Ag2CuSiS4 (space group I-4) was studied in r²SCAN, where its D(E) averaged from about 0.4 eV below to about 0.4 eV above E_F equals 0.574 states/eV per atom. A neutral Al-on-Cu antisite in Pt3AgCu2Al2 (space group Pmmm) (32-atom cell, from the pure elements) was studied in BEEF-vdW (remark: doubtful: it includes the strain energy of another functional's geometry), where its formation energy E_f equals -0.75 eV. Te substituting for Si in hexagonal diamond Si (space group P63/mmc) (1 in 72) was studied in r²SCAN (remark: doubtful), where its ΔE_sub equals 2.01 eV. PbGe11O16 (space group C222) was studied in r²SCAN, where its directionally averaged hole effective mass (harmonic mean) equals 1.098 m_e and its mixing enthalpy with respect to P42/mbc Pb3O4 and P42/mbc Ge3O4 equals 99.13 meV atom⁻¹. MgLaIr2Ge2 (space group P-3m1) was studied in GGA-PBEsol, where its E_form equals -0.63 eV/atom. The point defect Mn_Bi (site 2 of 2) in rhombohedral barium bismuthate (space group R-3) (1 in 6) was studied in PBEsol+DMFT, where its largest long-lived d-shell local moment in the paramagnetic state equals 3.200 μB and its max. d-shell μ_inst equals 3.404 μB. SrCuCl4 (space group I4/mcm) was studied in r²SCAN, where its photon energy at which the absorption coefficient reaches 10 μm⁻¹ equals 3.295 eV, its R at 589 nm equals 11.45 %, its n(589 nm) equals 1.971, its Im(ñ) at 589 nm equals 0.276, its n(193 nm) equals 2.261 and its Im(ñ) at 193 nm equals 0.179. Within HSE12+SOC, a (010)-oriented surface of SrInClBr2 (space group P2_1/m) (14.1 Å film) is found to have an ionization energy of 6.26 eV.